Calculated properties

crystal  symmetry  case  measured  method  result
Ag2HgGeTe2S2  C2  (101) slab  -  r2SCAN+rVV10  surface energy 0.39 J/m2
Nd5GaBi3  P63/mcm  (10-10) slab  -  r2SCAN+rVV10  work function 3.84 eV
Si2Se  Pmmn  neutral Se vacancy  -  r²SCAN  change of the net moment by a vacancy 0.00 μB
Sr2Bi2O2Te3  C2/m  -  -  r²SCAN  Young's modulus 41 GPa
Al10Ge2O19  P1  -  -  HSE06  calculated least direct gap 4.34 eV
Pt3SiC32S16F48  P-1  -  -  r2SCAN+D4  formation energy -1.10 eV/atom
Y31WAg32  Im-3m  -  -  r²SCAN  volume 23.5 Å³/atom
CsSrI3  Cmcm  (010) slab  -  r²SCAN  surface energy 0.20 J/m2
Cs2CdSe2  Ibam  -  -  HSE06  calculated band gap 2.84 eV
osbornite (TiN)  -  -  bulk modulus 318 GPa (rock-salt)  r²SCAN  bulk modulus 298 GPa
Sr2CuSi3  Fmmm  (010) slab  -  r²SCAN  work function 2.26 eV
Sc3TiO6  Ia-3  -  -  r²SCAN  density 3.98 g/cm³; energy above competing phases 15 meV/atom; cohesive energy 7.05 eV/atom
ZrSnTe4  Cmc21  -  -  a learned potential, on slabs that it relaxed and DFT didn't  mean surface energy of the equilibrium shape, from slabs that a learned potential relaxed and DFT didn't 0.34 J/m²; share of the equilibrium shape on its main form of face, from slabs that a learned potential relaxed and DFT didn't 39 %; flatness of the equilibrium shape, from slabs that a learned potential relaxed and DFT didn't 2.14; elongation of the equilibrium shape, from slabs that a learned potential relaxed and DFT didn't 1.71; sphericity of the equilibrium shape, from slabs that a learned potential relaxed and DFT didn't 0.78
Cd3BeSe4  I-42m  -  -  r²SCAN  density 5.42 g/cm³; energy above competing phases 24 meV/atom; cohesive energy 2.92 eV/atom
Ti2Ta2NbC5  R3m  -  -  r²SCAN  density 9.41 g/cm³; energy above competing phases 40 meV/atom; cohesive energy 7.79 eV/atom; states at Fermi level 0.29 per eV per atom
La6BiS4  Cmcm  no spin  -  r2SCAN+rVV10  density 6.24 g/cm³; cohesive energy 5.65 eV/atom; states at Fermi level 0.801 per eV per atom